Computed values

crystal & symmetry & case & method & density of states within about 0.2 eV of the Fermi level [states/eV per atom] \\
\hline
Pd4 S1(1 0 0) & P-421c, No. 114 & 10.2 Å thick film & PBEsol & 0.845 \\